First-principles data

tungsten carbide (P-6m2, No. 187) (WC structure, under uniaxial compressive stress along [0001]) was studied in r2SCAN meta-GGA (remark: not checked against measurements), where its theoretical compressive strength at the first true-stress peak equals 237.3 GPa, its compressive engineering strain at peak stress equals 18 % and its ideal strength normalized by Young's modulus equals 0.254.
boron arsenide (F-43m, No. 216) (under uniaxial compression along [100], all other stress components relaxed) was studied in RPBE (remark: not checked against measurements), where its theoretical compressive strength at the first true-stress peak equals 30.1 GPa and its compressive engineering strain at peak stress equals 24 %.